Task: estimate the DFT-r2SCAN result for K5YbMo4O16 (space group C2/c).
Answer: magnetisation μ0M 0.027 T

Q: What does r2SCAN+rVV10 give for SnGeOF2 (space group #12)?
A: The 44 component of the elastic stiffness tensor in Voigt notation is 18.1 GPa, the 55 component of the elastic stiffness tensor in Voigt notation is 20.2 GPa, the 66 component of the elastic stiffness tensor in Voigt notation is 10.1 GPa, the 15 component of the elastic stiffness tensor in Voigt notation is -6.8 GPa, the 25 component of the elastic stiffness tensor in Voigt notation is 0.5 GPa and the 35 component of the elastic stiffness tensor in Voigt notation is 3.5 GPa.

Q: What does r2SCAN+rVV10 give for C13H21NO2S2 (space group #4)?
A: The energy separation between the two highest valence bands is 0.00 eV.

Q: What does DFT-r2SCAN give for NiAuIn2 (space group #164)?
A: The avg. Bader charge (Ni) is -0.33 e, the avg. Bader charge (Au) is -0.83 e and the avg. Bader charge (In) is 0.58 e.

Task: estimate the DFT-r2SCAN result for MgNbRhIr (space group F-43m).
Answer: avg. Bader charge (Mg) 1.61 e, avg. Bader charge (Nb) 1.42 e, avg. Bader charge (Rh) -1.15 e and avg. Bader charge (Ir) -1.87 e

Task: estimate the DFT-r2SCAN result for Ba2Pt2Au (space group #71).
Answer: principal EFG component Vzz at the Ba site -8.40 ×10²¹ V/m², barium electric field gradient (EFG) asymmetry parameter 0.95, magnitude of the Ba quadrupole coupling constant 47.9 MHz and position of the highest-frequency peak in the barium NQR spectrum 27.3 MHz

Task: estimate the r2SCAN+rVV10 result for C10H18Cu3N4O16P4 (space group #2).
Answer: dE_g/dP -47.2 meV/GPa, computed band-gap deformation potential dE_g/d ln V 1.81 eV, computed direct-gap volume deformation potential aV 0.10 eV, fractional change in magnetic moment per fractional change in volume 0.02 and bulk modulus 38.3 GPa

Q: What does DFT-HSE06 give for MnTiMoO6 (space group #102)?
A: The computed electronic band gap is 1.34 eV.